DFT results

Q: What does r2SCAN give for Bi$_{2}$PdCs$_{2}$ (Cmcm, #63)?
A: The r²SCAN energy gap without spin-orbit interaction is 0.83 eV.

Task: estimate the r2SCAN result for Ni$_{3}$Te$_{2}$ (P2$_{1}$/m, #11).
Answer: volume-specific absorption cross-section σ$_{abs}$/V of a small sphere in H₂O (400–700 nm) 25 μm²/μm³ and volume-specific absorption cross-section σ$_{abs}$/V of a small sphere in H₂O (700–1350 nm) 6.4 μm²/μm³

Q: What does r2SCAN give for AuRhTa$_{2}$ (Pmmm, #47)?
A: The C44 is 127 GPa, the C55 is 21.2 GPa and the C66 is 135 GPa.

Q: What does r2SCAN shifted to the HSE06 gap give for ScEuLi$_{2}$F$_{8}$ (I$\bar{4}$, #82)?
A: The energy at which direct absorption first reaches 1 per micrometre is 5.40 eV, the computed blueshift of the absorption onset from the bandgap is 0.00 eV, the energy at which direct absorption first reaches 10 per micrometre is 6.89 eV, the α$_{dir}$(589 nm) is 0.00 per μm and the ideal solar cell efficiency for a 0.5 μm thick absorber with direct absorption only is 0.0 %.

Q: What does r2SCAN give for In$_{5}$Ni$_{11}$ (P2/m, #10)?
A: The partial DOS of Ni 3d states at E$_{F}$ per eV and Ni atom is 0.76, the partial DOS of In 5s states at E$_{F}$ per eV and In atom is 0.061 and the partial DOS of In 5p states at E$_{F}$ per eV and In atom is 0.16.

Task: estimate the r2SCAN shifted to the HSE06 gap + spin-orbit coupling result for PbH3SBr3 (Cm).
Answer: refractive index (589 nm, nearly ⊥ bc plane) 2.19, real part of the refractive index for E ∥ b at 589 nm 2.26 and n at 589 nm along the indicatrix axis 3° from the crystallographic c axis 2.33

Q: What does r2SCAN give for Ta6VFe (I4/mmm)?
A: The m(V) is 1.04 Bohr magnetons.

Q: What does HSE06 give for GaBaAs (P3m1, #156)?
A: The computed minimum direct band gap is 0.96 eV and the computed E$_{gap}$ with SO coupling is 0.44 eV.

Task: estimate the r2SCAN+U result for WAc$_{2}$NaO$_{6}$ (R$\bar{3}$, #148).
Answer: fully spin-polarised energy range at the top of the valence band 2.35 eV and E$_{CBM}$(opposite spin) − E$_{CBM}$ 0.37 eV

Q: What does r2SCAN+U+rVV10 shifted to the HSE06 gap give for CsW3Br3Cl4 (P-31c)?
A: The index of refraction at 589 nm for light polarized perpendicular to the c-axis is 2.30 and the refractive index along the c axis at 589 nm is 2.27.

Q: What does r2SCAN give for Sn$_{2}$OCN$_{2}$ (Pccn, #56)?
A: The hole effective mass along the b axis is 0.47 m_0, the hole effective mass along a is 0.67 m_0 and the hole eff. mass (c direction) is 1.1 m_0.

Q: What does GW (G0W0 from r2SCAN) give for Si$_{5}$O$_{25}$P$_{6}$ (R$\bar{3}$, #148)?
A: The computed minimum direct band gap is 9.77 eV, the quasiparticle weight at the valence band maximum is 0.83 and the quasiparticle residue at the bottom of the conduction band is 0.88.

Q: What does r2SCAN give for Ni$_{2}$FeCa$_{4}$C$_{5}$ (C2/m, #12)?
A: The cell volume per atom is 15.9 A^3/atom.

Q: What does r2SCAN give for Au$_{2}$IrBa$_{6}$ (Pnnm, #58)?
A: The product of resistivity and electron mean free path along the least favourable axis is 59.3 ×10⁻¹⁶ Ω m².

Task: estimate the r2SCAN result for Ho3Au3Sb4 (I-43d).
Answer: conduction-band effective mass 0.29 m_0

Q: What does r2SCAN shifted to the HSE06 gap give for FrZnH3 (P21/c)?
A: The refractive index extrapolated to infinite wavelength is 1.73, the clamped-ion dielectric permittivity ε(∞) is 3.01, the real part of the complex refractive index at 589 nm is 1.77, the long-wavelength Δn is 0.007, the optical anisotropy Δn (589 nm) is 0.010 and the reciprocal dispersive power is 26.